Computed values

aqueous [Cu(NH2OH)(OH)(H2O)3]⁺ ion, square pyramidal, doublet, ligand bound by 1 amine N, protonated at O on N; ligand, in any protonation state: hydroxylamine by B3LYP-D4/C-PCM with no outer waters -> Cu–N_amine bond distance 2.049 angstrom, bond length R(Cu–OH) 1.921 angstrom, shortest Cu–O_w bond distance 2.048 angstrom, d_max(Cu–OH2) 2.311 angstrom